Calculated properties

optB88-vdW run on triclinic Hf2Ta3Mo3C8 in P1, neutral tantalum antisite on the hafnium site (TaHf) (site 1 of 2), pure-element reservoirs, 32-atom supercell (remark: doubtful: it includes the strain energy of another functional's geometry) finished: defect formation energy = 0.85 eV